[LDA] InCuCoSb in P2/m (remark: doubtful: it includes the strain energy of another functional's geometry): formation energy = 0.05 eV per atom